Calculated properties

We ran DFT (r2SCAN) on NiCo₉Cr₂ [P4/mmm] and found that its NN Co–Co separation is 2.46 Å, its dNN(Co–Ni) is 2.46 Å and its dNN(Cr–Co) is 2.50 Å.
We ran DFT (r2SCAN) on Hf4Ni3Pt [Pmm2] and found that its Hf 5d projected DOS at the Fermi level (states/eV per Hf atom) is 0.65, its Ni 3d projected DOS at the Fermi level (states/eV per Ni atom) is 0.22 and its Pt 5d projected DOS at the Fermi level (states/eV per Pt atom) is 0.11.
When IrNi₁₄Ge [Amm2] is calculated with DFT (r2SCAN), the ωp is 3.78 eV, the root mean square (RMS) electron velocity on the Fermi surface is 2.36 ×10⁵ m/s, the ρλ is 10.5 ×10⁻¹⁶ Ω m², the lowest free-carrier plasma energy is 3.49 eV, the maximum Drude plasma frequency is 4.18 eV and the ρ × λ (best axis) is 9.09 ×10⁻¹⁶ Ω m².
We ran r2SCAN+U+rVV10 on K3NaV2Cl9 [C2/m] and found that its net magnetic moment μ is 0.00 μ_B/atom.
When K4AuBr2Cl [P2/m] is calculated with r2SCAN+rVV10, the splitting of the top two valence bands is 0.90 eV.
We ran DFT (r2SCAN) on CuRhNiSr [R3m] and found that its electric field gradient Vzz at Sr is -8.99 ×10²¹ V/m², its Sr-site field-gradient asymmetry parameter is 0.00, its modulus of the strontium nuclear quadrupole coupling e²Qq/h is 66.3 MHz, its highest nuclear quadrupole resonance frequency of strontium is 11.0 MHz, its electric field gradient Vzz at Ni is -6.76 ×10²¹ V/m² and its Ni-site field-gradient asymmetry parameter is 0.00.
When ordered Ba₀.₅Sr₀.₅Br₂ [R-3m] is calculated with r2SCAN+rVV10, the me* in the ab plane is 0.53 m_e and the conduction-band effective mass along c is 0.52 m_e.
We ran DFT (r2SCAN) on MnTi₂B₂ [P4/mbm] and found that its electric field gradient Vzz at Ti is -1.46 ×10²¹ V/m², its Ti-site field-gradient asymmetry parameter is 0.19, its modulus of the titanium nuclear quadrupole coupling e²Qq/h is 8.73 MHz, its highest nuclear quadrupole resonance frequency of titanium is 1.86 MHz, its electric field gradient Vzz at Mn is 4.12 ×10²¹ V/m² and its Mn-site field-gradient asymmetry parameter is 0.00.
We ran DFT (r2SCAN) on MnTa₄Ge [P4/mcc] and found that its Ge 4p electron count per atom (filled states) is 3.1 and its occupied Ge 4p band centre relative to EF is -4.18 eV.
When SnRh₂Y₅ [I4/mcm] is calculated with DFT (r2SCAN), the volume is 25.4 A^3/atom.
When Zr₄SiTe₅ [C2/m] is calculated with r2SCAN+rVV10, the reflectance at 450 nm is 33 %, the reflectance at 550 nm is 41 %, the reflectance at 633 nm is 44 % and the reflectance at 650 nm is 45 %.
We ran hybrid DFT (HSE06) on PbCrO₄B [Pnma] and found that its largest absolute integrated magnetization in any Cr atomic sphere is 2.42 Bohr magnetons.
We ran DFT (r2SCAN) on Ga₅CoSc₃ [Amm2] and found that its ρλ figure of merit along the worst transport axis is 73.6 ×10⁻¹⁶ Ω m².
When Hg₂Cs₂GeI₄ [I4/mmm] is calculated with r2SCAN+rVV10, the ΔEf is -0.89 eV atom⁻¹.
We ran r2SCAN+rVV10 on BiSbTeSe₂ [R3m] and found that its mh* (ab plane) is 0.36 m_e and its effective hole mass along the crystallographic c axis is 0.39 m_e.
We ran r2SCAN+rVV10 on Se₂F [P1] and found that its mean net atomic charge of Se from Bader analysis is 0.34 e and its mean net atomic charge of F from Bader analysis is -0.68 e.